Simulation summary

Q: What does a mean-field microkinetic model on r²SCAN+rVV10//rev-vdW-DF2 (worse than guessing on published processes) give for two-step (AB) thermal ALD of Ni on single-crystal Ni(111), A = Ni(CH2CHCH2)2, B = H2O (doses: 10 Pa for 2 s then 100 Pa for 10 s, with 5 s purges) (remark: this model missed its lab check; the model has no sink for the precursor's carbon, so any that stays limits growth; self-limited growth, with solid C favoured)?
A: The net Ni deposition per ALD cycle at 200 °C is 0.28 atoms/nm².

Q: What does a mean-field microkinetic model on r²SCAN+rVV10//rev-vdW-DF2 (worse than guessing on published processes) give for thermal ALD of NiSi on Ni/Si-terminated NiSi(010) (axes b < a < c) from Ni(EtCp)2, then SiH3Cl (doses: 10 Pa for 2 s then 100 Pa for 10 s, with 5 s purges) (remark: this model missed its lab check; growth from the precursor alone may be false; the model has no sink for the precursor's carbon, so any that stays limits growth; no growth of NiSi, with solid SiC favoured; that may be false, as this functional puts deposition too far uphill)?
A: The net Ni deposition per ALD cycle at 200 °C is 0.00 atoms/nm², the net Si deposition per ALD cycle at 200 °C is 0.00 atoms/nm², the net Ni deposition per ALD cycle at 300 °C is 0.00 atoms/nm², the net Si deposition per ALD cycle at 300 °C is 0.00 atoms/nm², the net Ni deposition per ALD cycle at 400 °C is 0.00 atoms/nm² and the net Si deposition per ALD cycle at 400 °C is 0.00 atoms/nm².